HCOOH(ads) → COOH(ads) + H(ads) on Mo(110) at a CO precoverage of 10.7 nm⁻², supercell area of 1.12 nm² | harmonic transition-state theory on RPBE//rev-vdW-DF2 (remark: the barrier may be too high, as the path starts above the reactants' lowest state) | lg(k_rev/s⁻¹) at 300 °C, site-normalised, unit coverages 4.0
H2O* + F* → HF* + OH* on Ir(100) | harmonic transition-state theory on optB88-vdW//rev-vdW-DF2 (remark: the same calculation in rev-vdW-DF2 missed its lab check on barriers; a lower minimum than the products' lies just after the saddle) | lg(k_rev/s⁻¹) at 300 °C, site-normalised, unit coverages 11.6